Simulation summary

| compound | symmetry | system | method | theoretical direct band gap [eV] |
|---|---|---|---|---|
| ordered ZnS0.75Se0.25 | P3m1, no. 156 | - | PBEsol | 1.551 |
| Si3GeO8 | C2 | +3.38% shear strain between [010] and [001] | GW (G0W0 from PBE) | 8.051 |